Simulation summary

Q: What does r2SCAN give for the nearest metal to an H on metal at interstitial H (charge -1) in amorphous Ga-Zn-O with Ga:Zn = 1:2 (remark: such values missed their lab check; a learned potential made the glass; some sites include a lasting rearrangement of the glass; most sites probably have a lower form)?
A: The magnitude of the ⁷¹Ga quadrupole coupling constant C_Q, averaged over 7 sites where the metal is Ga is 22.1 MHz, the lowest gallium-71 quadrupolar coupling magnitude C_Q across 7 sites where the atom is gallium is 7.1 MHz, the maximum magnitude of C_Q(⁷¹Ga) over 7 such Ga sites is 32.2 MHz and the ⁷¹Ga NMR C_Q magnitude spread (1σ, 7 sites where that atom is Ga) is 10.1 MHz.

Q: What does r2SCAN give for the nearest metal to an H on metal at an O vacancy holding one H (charge -1; with two electrons trapped on metals) in amorphous In-Ga-O with In:Ga = 2:1 (remark: such values missed their lab check; a learned potential made the glass; most sites may ionize in a larger cell; some sites aren't minima in HSE06; some sites include a lasting rearrangement of the glass; most sites are probably less stable than at charge +1)?
A: The magnitude of the ⁷¹Ga quadrupole coupling constant C_Q, averaged over 15 sites where the metal is Ga is 15.7 MHz, the lowest gallium-71 quadrupolar coupling magnitude C_Q across 15 sites where the atom is gallium is 7.7 MHz, the maximum magnitude of C_Q(⁷¹Ga) over 15 such Ga sites is 34.5 MHz, the ⁷¹Ga NMR C_Q magnitude spread (1σ, 15 sites where that atom is Ga) is 8.9 MHz, the mean magnitude of the ⁷¹Ga quadrupole coupling constant C_Q over the 5 sites bonded to 3 O and 1 H is 17.8 MHz and the mean magnitude of the ⁷¹Ga quadrupole coupling constant C_Q over the 8 sites bonded to 4 O and 1 H is 16.1 MHz.

Task: estimate the r2SCAN result for the nearest metal to an H on metal at an O vacancy holding one H (charge -1; with two electrons trapped on metals) in amorphous Ga-Zn-O with Ga:Zn = 2:1 (remark: such values missed their lab check; a learned potential made the glass; some sites may ionize in a larger cell; some sites include a lasting rearrangement of the glass).
Answer: magnitude of the ⁷¹Ga quadrupole coupling constant C_Q, averaged over 20 sites where the metal is Ga 20.3 MHz, lowest gallium-71 quadrupolar coupling magnitude C_Q across 20 sites where the atom is gallium 7.6 MHz, maximum magnitude of C_Q(⁷¹Ga) over 20 such Ga sites 39.8 MHz, ⁷¹Ga NMR C_Q magnitude spread (1σ, 20 sites where that atom is Ga) 8.3 MHz, mean magnitude of the ⁷¹Ga quadrupole coupling constant C_Q over the 11 sites bonded to 3 O and 1 H 21.1 MHz and mean magnitude of the ⁷¹Ga quadrupole coupling constant C_Q over the 9 sites bonded to 4 O and 1 H 19.5 MHz

Q: What does LAK on r2SCAN geometries give for the metal atom (of those within 4 Å) whose 1s level changes most at an O vacancy (charge +2) in amorphous In-Ga-O with In:Ga = 1:2 (remark: such values missed their lab check; a learned potential made the glass; some sites include a lasting rearrangement of the glass)?
A: The magnitude of the ⁷¹Ga quadrupole coupling constant C_Q, averaged over 21 sites where the metal is Ga is 28.5 MHz, the lowest gallium-71 quadrupolar coupling magnitude C_Q across 21 sites where the atom is gallium is 11.0 MHz, the maximum magnitude of C_Q(⁷¹Ga) over 21 such Ga sites is 64.6 MHz, the ⁷¹Ga NMR C_Q magnitude spread (1σ, 21 sites where that atom is Ga) is 15.8 MHz, the mean ⁷¹Ga NQCC magnitude C_Q, averaged over the 3 sites bonded to 3 O is 62.5 MHz and the mean ⁷¹Ga NQCC magnitude C_Q, averaged over the 16 sites bonded to 4 O is 23.7 MHz.